Calculated properties

At the DFT-r2SCAN level, a (111̄) slab of ordered CuAlTe₀.₅S₁.₅ (space group C2) (top layer Cu, then 2 S and, on the other side, top layer CuAlTeS, then Al) shows an average surface energy of 0.48 J m-2, an offset of occupied surface levels above the VB edge of 0.18 eV and a directionally averaged mean tensile surface stress f of 0.4 N/m.
According to DFT-HSE06, a V_S center in KPt₂S₃ (space group R3̄m) has a (1+/0) CTL above the VBM of 0.33 eV, a (1+/0) CTL below the CBM of 1.78 eV, a (0/1-) CTL above the VBM of 1.88 eV and a (0/1-) CTL below the CBM of 0.24 eV.
At the r²SCAN with HSE06 band edges level, a S_F center in Ag₂Zr(SeO₃)₂F₂ (space group Cmce) (8f site at (0, 0.09, 0.12)) (remark: further charges may be stable) shows a (1+/1-) CTL above the VBM of 1.61 eV and a (1+/1-) CTL below the CBM of 2.15 eV.
At the r²SCAN with HSE06 band edges level, a V_Lu center in LuY₃O₆ (space group C2) (under growth conditions most conducive to the defect, on the 2a site at (0, 0.5, 0)) shows a formation energy E_f of the defect with charge +3 for a Fermi level at the top of the valence band of 3.76 eV, a formation energy E_f of the defect with charge +2 for a Fermi level at the top of the valence band of 4.04 eV, a formation energy E_f of the defect with charge +1 for a Fermi level at the top of the valence band of 4.95 eV, a formation energy E_f of the defect with charge 0 for a Fermi level at the top of the valence band of 6.02 eV, a formation energy E_f of the defect with charge -2 for a Fermi level at the top of the valence band of 9.11 eV and a formation energy E_f of the defect with charge -3 for a Fermi level at the top of the valence band of 11.04 eV.